Calculated properties

According to rev-vdW-DF2, a parallel bilayer of GeI2 in AbC CaB stacking (stacking listed bottom to top, anions in uppercase) (remark: not checked against measurements; sensitive to the choice of valence shells) has a total energy referenced to the AbC AbC stacking order of 75.56 meV per unit cell and an interlayer separation measured between the facing planes of atoms of 4.061 angstrom. At the r2SCAN+rVV10 level, the band of the C-C stretch of CH bonded to two C and Co (the lower in wavenumber of 2 such; one mode per cell) at the reacting site after the step CoCp(CO)2 → Co(C5H5)(CO)* + CO* on bare Ir(111) surface (1.0 nm² supercell) (remark: the product may have lower forms) shows a bond length averaged over the stretching bonds of 1.425 angstrom and a bond-projected interatomic force constant in Cartesian coordinates of 27.9 eV/Å². According to harmonic transition-state theory on RPBE//rev-vdW-DF2, the reaction SiH3CH3* → CH3* + SiH3* on Si-terminated tetragonal WSi2(112) precovered with 4.8 CH3 per nm² (1.24 nm² cell) (remark: the surface itself rearranges; the layer rearranges into a higher form than its reference, and a lower one may exist; DFT didn't follow the whole path; further bonds break past the saddle) has a log10(k$_{rev}$/s⁻¹) at 300 °C, per site at unit coverages of 4.1 and a log₁₀ of the reaction probability per gas-surface collision at 300 °C, without blocking by the layer of -30.2. According to r2SCAN, an interstitial Pt atom (Pt$_{\mathrm{i}}$) in B4 C1 (Cm) has a d$_{min}$(Pt–B), q = +2 of 1.97 angstrom, a d$_{min}$(Pt–B), q = +1 of 1.96 angstrom and a d$_{min}$(Pt–B), q = -2 of 1.99 angstrom. At the r2SCAN level, an O atom (bonded to 1 Ga and 2 Zn; 2.89 Å from the defect) at an O vacancy (charge 0; the missing O was bonded to 1 In and 2 Ga; nearest metals Ga at 1.5 Å, Ga at 1.8 Å, In at 2.9 Å, In at 2.9 Å and Zn at 3.2 Å) in non-crystalline In–Ga–Zn oxide with [In]:[Ga]:[Zn] = 1:2:1 (remark: such values missed their lab check; a learned potential made the glass) shows a ¹⁷O NMR quadrupolar coupling parameter C_Q of 5.08 MHz and an EFG asymmetry parameter η of 0.63. According to PBEsol on HSE06 geometries, a Mg-vacancy complex (VC–MgC) in cubic diamond (C) (charge -1, spin 3/2, about C2h symmetry, nucleus: Mg with 6 C at 2.06 to 2.09 Å, part of the defect, 2.08 Å from the atom with the most spin) (remark: the ground state is unsure; not a gapped ground state in this method; the isotropic part lacks core polarization) has an A$_{iso}$(²⁵Mg) of 3.94 MHz and a ²⁵Mg axial hyperfine parameter b (A∥ = a + 2b) of -1.77 MHz. At the LAK on r2SCAN geometries level, an In atom (neighbours O at 2.09, 2.10, 2.14, 2.16 and 2.18 Å; nearest metal Zn at 2.96 Å; 2.33 Å from the defect) at an O vacancy (charge +2; the missing O was bonded to 3 In; nearest metals In at 2.3 Å, In at 2.4 Å, In at 2.5 Å, Zn at 3.2 Å and In at 3.4 Å) in non-crystalline In–Ga–Zn oxide with [In]:[Ga]:[Zn] = 2:1:2 (remark: such values missed their lab check, which had only other elements; a learned potential made the glass; includes a lasting rearrangement of the glass; the sign means little, as η is near 1) shows a quadrupole coupling constant C_Q of ¹¹⁵In of 260 MHz and an EFG asymmetry parameter η of 0.91. According to PBEsol with a finer k-mesh on r2SCAN+rVV10 geometries, a short-circuited Ru(0001)/Hf$_{0.5}$Zr$_{0.5}$O$_2$(111)/Ru(0001) capacitor with a polar Pca2_1 film (6 cation planes thick, ordered alloy, hcp Ru strained to fit the film, abrupt single-domain model, polarization counted from cubic fluorite, polarized from bottom to top, with one O vacancy just under cation plane 6 from the bottom (by its place in the cubic fluorite), on a site that is fourfold in the bulk, one per 45 Å², neutral cell) (remark: not checked against measurements; the vacancy moved to another sort of site, and these values are for that one) has an E$_f$(vacancy) (vs. O$_2$ at 0 K, uncorrected) of 3.79 eV. According to transition-state theory on r2SCAN+rVV10, the reaction SiH2Cl2(g) + H* → SiH2Cl* + HCl(g) (exchange with a surface group; the molecule's Si atom gives one of its own H atoms to the leaving group, and takes the surface's) at a surface Sn atom next to Ge on Ge(001)-2x1:H (surface cell area 2.56 nm²) (remark: not checked against measurements) has a log10 of the reaction rate per free site in s⁻¹ from the gas at 1 Torr and 300 °C of -9.0, a log10 of the reaction rate per free site in s⁻¹ from the gas at 1 Torr and 400 °C of -7.2, a log10 of the reaction rate per free site in s⁻¹ from the gas at 1 Torr and 500 °C of -5.9, a log₁₀ of the first-order rate constant for reaction from the adsorbed state, in s⁻¹, at 300 °C of 0.0, a log₁₀ of the first-order rate constant for reaction from the adsorbed state, in s⁻¹, at 400 °C of 2.0 and a log₁₀ of the first-order rate constant for reaction from the adsorbed state, in s⁻¹, at 500 °C of 3.5. According to r2SCAN+rVV10 + harmonic transition-state theory on rescaled r2SCAN geometries and vibrations, interstitial O diffusion in C1 Ta2 (P-3m1) (direction of highest diffusivity, in the (001) plane, exposed to O$_2$ at 1 bar, treated as a dilute solid solution with no compound precipitation) (remark: not checked against measurements; one saddle of the network is mostly a move of host atoms, with an assumed prefactor; beyond the dilute limit, so only a formal value) has a log10 P (permeability in atoms/m/s, T = 100 °C) of 24.4, a log10 P (permeability in atoms/m/s, T = 400 °C) of 21.3 and a log10 P (permeability in atoms/m/s, T = 800 °C) of 19.9. According to PBE0-D3(BJ)//ωB97X-D3(BJ), the reactant complex of the gas-phase ligand exchange TaH2I3 + AlH3 → TaH3I2 + AlH2I (singlet) (remark: not checked against measurements) has a H$_{rel}$ (298 K, separated reactants as zero) of -145.4 kJ mol⁻¹. According to r2SCAN, an O atom (bonded to 1 In, 1 Ga and 2 Zn; 3.49 Å from the defect) at an O vacancy (charge 0; the missing O was bonded to 4 Zn; nearest metals Zn at 1.6 Å, Zn at 1.6 Å, Zn at 1.7 Å, Zn at 2.1 Å and Ga at 3.5 Å) in non-crystalline In–Ga–Zn oxide with [In]:[Ga]:[Zn] = 5:1:6 (remark: not checked against measurements; a learned potential made the glass; with the core hole its sign may differ) has an initial-state O 1s core-level shift (CLS) from the mean O binding energy in the defect-free film of 0.82 eV and an initial-state O 1s core-level binding energy shift relative to the same atom in the defect-free structure of -0.07 eV.